crystal	space group	case	functional	remark	result
rhombohedral LaGaO3	R-3c	Cr_Ga defect, 1/8 substitution	r2SCAN+rVV10	-	net spin moment of the cell 3 μB; largest spin moment on one atom 2.499 μB
Hf3Sn2S5Se5	P3m1	neutral Se vacancy (site 3 of 5), 45-atom cell	rVV10	doubtful: the moment doesn't fit the electron count, so bands are partly filled on this k-mesh	net spin moment of the cell 1.559 μB; largest spin moment on one atom 0.218 μB
VAl4O7	Cmcm	neutral v_O defect (site 3 of 3), 24 atoms per supercell	DFT (r2SCAN)	-	net spin moment of the cell 6 μB; largest spin moment on one atom 2.419 μB
Cd5Zn2STe6	P1	Bi_Te defect (site 6 of 6), 1/12 substitution	hybrid DFT (HSE06)	doubtful	net spin moment of the cell 0.999 μB
fergusonite YNbO4	-	Pb_Nb defect, 1/4 substitution	DFT (PBEsol)	-	net spin moment of the cell 0.999 μB; largest spin moment on one atom 0.139 μB
Sr5Sn3	Fmmm	neutral Sr vacancy (5-fold site), 32-atom cell	DFT-LDA	doubtful: the moment doesn't fit the electron count, so bands are partly filled on this k-mesh	net spin moment of the cell 0.665 μB; largest spin moment on one atom 0.125 μB
Sr2SnO4	P42/ncm	Gd_Sr defect, 1/8 substitution	vdW-DF2	doubtful	net spin moment of the cell 6.763 μB; largest spin moment on one atom 6.692 μB
karrooite (MgTi2O5)	Cmcm	Ta_Mg defect, 1/6 substitution	MS-B86bl	doubtful	net spin moment of the cell 0.999 μB
Rb2LaBiSe4	P2/m	Ge_Bi defect, 1/4 substitution	DFT (PBEsol)	-	net spin moment of the cell 0.918 μB; largest spin moment on one atom 0.150 μB
LaYO3	P-6m2	neutral V_O defect, 30 atoms per supercell	MS-PBEl	doubtful: the moment doesn't fit the electron count, so bands are partly filled on this k-mesh	net spin moment of the cell 0.911 μB; largest spin moment on one atom 0.093 μB
Na2SiTeO6	R3	Cl substituting for O (4-fold site), 1 in 24	vdW-DF-cx	-	net spin moment of the cell 1 μB; largest spin moment on one atom 0.216 μB
Rb2AcLaS4	P2/m	Sb_S defect (next to 2 Ac, 1 La and 3 Rb), 1/16 substitution	DFT (r2SCAN)	-	net spin moment of the cell 1 μB
Rb2Ba3Cu2Sb2S10	C2/m	neutral H_i defect, 38 atoms per supercell	DFT (r2SCAN)	-	net spin moment of the cell 1 μB; largest spin moment on one atom 0.143 μB
In7GaPAs7	P1	neutral V_As defect (site 2 of 7), 32 atoms per supercell	r2SCAN+rVV10	doubtful	net spin moment of the cell 0.444 μB; largest spin moment on one atom 0.055 μB
Cu2CdSiSe2Te2	C2	Bi_Si defect, 1/5 substitution	DFT (r2SCAN)	doubtful: the moment doesn't fit the electron count, so bands are partly filled on this k-mesh	net spin moment of the cell 0.832 μB; largest spin moment on one atom 0.100 μB
BeZn3Te4	P3m1	Al substituting for Be, 1 in 4	DFT (PBEsol)	doubtful: the moment doesn't fit the electron count, so bands are partly filled on this k-mesh	net spin moment of the cell 0.666 μB; largest spin moment on one atom 0.077 μB